DFT results

## Mo2S3Se [Cm], nanosheet, 2L
HSE06@PBE results
remark: doubtful
electron affinity χ: 4.27 eV

## Sb5Sc3Te12, nanosheet
DFT-PBEsol results
remark: doubtful: it includes the strain energy of another functional's geometry
mixing energy relative to isostructural Sc2Te3 and Sb2Te3 sheets: -6.568 meV per atom

## Pb4SeTe3 [Pm-3m]
PET-OMAD-S (machine-learned potential) results
formation energy per atom: -0.39 eV/atom

## Cd2Hg6SSeTe6 [Pm]
DFT (r2SCAN) results
enthalpy of mixing ΔH_mix from the Pmm2 end members Cd8SSeTe6 and Hg8SSeTe6: 3.428 meV per atom